Simulation summary

HISS predicts that an interstitial N2 molecule in amorphous Ga2O3 (at a site beside a void where it rests at charge 0 as an N2 molecule, with N bonded to no metal, and N bonded to no metal, Fermi level at the conduction band minimum, against N2 gas) (remark: a learned potential made the glass; not checked against measurements; without dispersion; one site in one model) has an E_f (q = 0) of 1.15 eV.